crystal	symmetry	theory	remark	net magnetic moment μ [μB/atom]
Y2Ru3Si	P63/mmc	r²SCAN	the magnetic order is undecided	0.32
Y2NiPtO6	P21/c	PBE	-	0.20
VMn2O4	Pna2_1, no. 33	r2SCAN+U	the magnetic order is undecided	0.00
Cu3Mn3GeAs2	Pmmn, no. 59	r²SCAN	-	0.00
GaFeTl2O4	I-4, no. 82	r2SCAN+rVV10	-	0.00
monoclinic sodium carbonate	-	HSE06	-	0.00
RuGaO4	Cmmm, no. 65	r²SCAN	-	0.00
K4CO5	P-1, no. 2	r²SCAN	-	0.00